First-principles data

the reaction Ni(tmeda)Cl2(g) + 4/7 N2O(g) → Ni(s) + 6/7 tmeda(g) + 2/7 HCN(g) + 4/7 CO(g) + 4/7 N2(g) + 2 HCl(g), tmeda: tetramethylethylenediamine by ωB97M-V with measured sublimation enthalpies (remark: this method missed its lab check) => reaction enthalpy at 298 K 0.47 eV